We ran DFT (r2SCAN) on Ti<sub>4</sub>Pb(310) (I4/m) and found that its surface energy σ is 1.6 J/m2.
When Ni<sub>2</sub>HfGe(211) (Fm-3m) (no spin) is calculated with DFT (r2SCAN), the surface energy σ is 1.6 J/m2.
When Ag2CdGeS4 (Pmn21) is calculated with r2SCAN+rVV10, the total magnetic moment per atom is 0.0 μB/atom.
We ran r2SCAN+rVV10 on Hf<sub>6</sub>N<sub>5</sub> (C2/m) and found that its volume per atom is 13 Å^3/atom.
We ran DFT (PBEsol) on Ti<sub>9</sub>C<sub>2</sub>N<sub>4</sub> (P-3c1) and found that its modulus of rigidity is 131 GPa and its Young's modulus is 330 GPa.
We ran DFT (r2SCAN) on Co<sub>2</sub>Ni<sub>3</sub>(001) (I4/mmm) and found that its surface energy σ is 2.5 J/m2.
We ran DFT (r2SCAN) on Mg<sub>8</sub>Hg<sub>3</sub>RuS<sub>12</sub>(02-1) (P1) (remark: may be polar) and found that its surface energy σ is 0.7 J/m2.
We ran the study of a defect (r2SCAN, against HSE06's band edges) on the Ni<sub>i</sub> defect in zinc-blende gallium(III) nitride and found that its formation energy of the defect with the Fermi level at mid-gap, under growth conditions that favour it is 4.95 eV and its interstitial formation energy at mid-gap (elemental reference) is 4.28 eV.
When Ag(C5H5N)(SCN) (P212121) is calculated with r2SCAN+D4, the formation enthalpy is 0.1 eV atom⁻¹.
When BiMgO<sub>3</sub> (R3) is calculated with hybrid DFT (HSE06), the calculated E<sub>gap</sub> is 2.0 eV.
When As at infinite dilution in ZrTa<sub>5</sub>C<sub>6</sub> (C2/m) is calculated with DFT (r2SCAN), the ΔH<sub>sol</sub>(As on C site) is 2.90 eV, the ΔH<sub>sol</sub>(As on C site) at saturation is 3.71 eV and the relaxation volume of As on the C site is 13.7 Å3.
When alpha-titanium is calculated with DFT (r2SCAN), the modulus of rigidity is 54 GPa and the Young's modulus is 139 GPa. When it is measured, the shear modulus is 44 GPa (alpha, hcp, commercially pure) and the Young's modulus is 107 GPa (in tension).
When AgZn<sub>2</sub>BO<sub>4</sub> (Pmn2<sub>1</sub>) is calculated with hybrid DFT (HSE06), the formation enthalpy is -1.5 eV atom⁻¹.
We ran r2SCAN+U on the (001) surface of Cs2MnO4 (Pnma) and found that its E<sub>ads</sub>(H<sub>2</sub>O) on a metal or metalloid ion is -0.62 eV, its E<sub>ads</sub>(NH<sub>3</sub>) on a metal or metalloid ion is -0.40 eV and its cation-site adsorption energy of H<sub>2</sub>O relative to that of NH<sub>3</sub> is -0.22 eV.
When HfBr<sub>2</sub>F<sub>2</sub>(001) (P4/mmm) is calculated with HSE06, as a correction to r2SCAN+rVV10, the IP_HSE06 is 8.15 eV and the HSE06 electron affinity of the most stable surface is 4.33 eV.
We ran DFT (r2SCAN) on Nd2Zn2Te (R-3m) and found that its bulk modulus B<sub>0</sub> is 61 GPa.